DFT results

Compound	Symmetry	Theory	V/N [Å3/atom]
CuWN2	P6_3/mmc, No. 194	PET-OMat-S (machine-learned potential)	10.2